First-principles data

formula; space group; theory; volume [Å³/atom]
Ca2Au4Zn3Sn; P-4m2; r2SCAN; 20.9